{"formula": "monoclinic Cd2Mn3O8", "sg": "C2/m", "xc": "r2SCAN+U", "bulk modulus [GPa]": 157}
{"formula": "monoclinic ordered SnTe0.5S0.5", "sg": "P2_1/m", "xc": "r2SCAN+rVV10", "bulk modulus [GPa]": 29}
{"formula": "monoclinic Ti2Nb5Mo4", "sg": "C2/m", "xc": "r2SCAN", "bulk modulus [GPa]": 184}
{"formula": "cubic Nd4ZnTe3", "sg": "Pm-3m", "xc": "r2SCAN+rVV10", "bulk modulus [GPa]": 62}
{"formula": "orthorhombic Sc4C2As", "sg": "Cmcm", "xc": "PBEsol", "bulk modulus [GPa]": 122}
{"formula": "orthorhombic SrIn2Se4", "sg": "Fddd", "xc": "r2SCAN+rVV10", "bulk modulus [GPa]": 36}
{"formula": "orthorhombic Gd2W3O12", "sg": "Pbcn", "xc": "r2SCAN", "bulk modulus [GPa]": 34}
{"formula": "orthorhombic Th2Hg3Sn3", "sg": "Pmmm", "xc": "r2SCAN", "bulk modulus [GPa]": 76}
{"formula": "orthorhombic MoNiB2", "sg": "Pnma", "xc": "r2SCAN", "bulk modulus [GPa]": 306}
{"formula": "orthorhombic La11Ni4Zn9", "sg": "Cmmm", "xc": "r2SCAN+rVV10", "bulk modulus [GPa]": 50}
{"formula": "monoclinic Sr2Cu2ThSe5", "sg": "C2/m", "xc": "r2SCAN+rVV10", "bulk modulus [GPa]": 50}
{"formula": "InSb2Se", "sg": "C2/m", "xc": "r2SCAN+rVV10", "bulk modulus [GPa]": 17}
{"formula": "Hg2TeS", "sg": "R3m", "xc": "r2SCAN+rVV10", "bulk modulus [GPa]": 47}
{"formula": "orthorhombic ScPt2Si", "sg": "Cmcm", "xc": "r2SCAN", "bulk modulus [GPa]": 189}
{"formula": "rhombohedral SrCa2V2O8", "sg": "R-3", "xc": "r2SCAN+U", "bulk modulus [GPa]": 99}
{"formula": "Mg2Ir6B", "sg": "Fm-3m", "xc": "r2SCAN", "bulk modulus [GPa]": 253}